Computed values

When La$_3$Sn$_4$Y (space group Cm, #8) is calculated with DFT (r2SCAN), the average distance from La to its 7 nearest neighbors is 3.376 Å and the average distance from Y to its 7 nearest neighbors is 3.351 Å. When the (1 1 0) CuTaZn$_2$ surface (space group P4/mmm, #123) (3.9 Å thick film) is calculated with DFT (r2SCAN), the computed electronic band gap is 0.0 eV. When titanium diselenide (space group R-3m, #166) is calculated with rVV10, the DOS within ~0.2 eV of E$_F$ is 0.307 states/eV per atom and the mean Fermi velocity ⟨v$_F$⟩ is 3.544 10⁵ m/s. When a neutral O interstitial in HfTi3C2N2 (space group R-3m) (32-atom cell) is calculated with hybrid DFT (HSE06), the DOS within ~0.4 eV of E$_F$ is 0.241 states/eV per atom. When ScMo5 (space group Cmmm) is calculated with DFT (r2SCAN), the volume per atom is 16 Å^3/atom. When a neutral Te monovacancy (next to 2 Hg and 2 Zn) in HgPbTe$_4$Zn$_2$ (space group Pmm2, #25) (simulation box of 32 atoms) is calculated with hybrid DFT (HSE06), the computed maximum gap around the Fermi energy is 0.926 eV and the computed energy gap between occupied and unoccupied states is 0.926 eV. When a neutral O vacancy in Y4O (space group Pm-3m) (35-atom cell) is calculated with hybrid DFT (HSE06), the DOS within ~0.4 eV of E$_F$ is 0.989 states/eV per atom. We ran DFT-PBEsol on the (1 0 0) CoFe$_4$Ni$_2$Pd surface (space group I4mm, #107) (7.2 Å thick film) and found that its vacuum work function is 4.7 eV. We ran DFT (LDA) on the (10-10) LaP$_2$Sc surface (space group R-3m, #166) (11.5 Å thick film) and found that its DOS within ~0.2 eV of E$_F$ is 0.483 states/eV per atom. When ordered Zn$_{0.5}$Hg$_{0.5}$Se$_{0.25}$Te$_{0.5}$S$_{0.25}$ (space group P1, #1) is calculated with DFT-PBEsol, the average distance from Hg to its 4 nearest neighbors is 2.716 Å. We ran DFT-PBEsol on a (001) film of As$_2$BaIr (~11 Å thick, indexed on the ordered crystal's axes, outermost Ir replaced by Ni) and found that its nearest-neighbor distance averaged over all atoms is 2.634 Å, its separation of the outermost nuclei along the surface normal is 9.133 Å and its first-neighbor distance from a substitutional site to the film's host atoms is 2.326 Å. We ran DFT (r2SCAN) on neutral antisite C on the S sublattice (next to 3 Sc and 3 Y) in C$_2$S$_2$Sc$_3$Y (space group P3m1, #156) (simulation box of 32 atoms) and found that its mean outward NN displacement Δr around the defect is -0.117 Å and its maximum host-atom displacement is 0.138 Å.